First-principles data

Q: What does r²SCAN give for Ag3TlGa2Se6 (I-4)?
A: The average electron effective mass is 0.05 mₑ.

Task: estimate the non-SCC DFTB+LJ (tight binding) result for C18H12F4 (P-1) (+1% uniaxial strain along [010]) (remark: doubtful).
Answer: average electron effective mass 5.72 mₑ